Calculations on the third activated complex of the reaction in which HF splits the silicon–germanium bond of SiH(GeH3)F-GeH3 (a cluster mimicking SiGe) in aqueous solution (3 further explicit waters, etchant at 1 mol/L, associative path; at this point: H transfer) with ωB97M-V/SMD//B3LYP-D4 yield an IAO charge q(Ge) of the leaving atom of -0.21 e.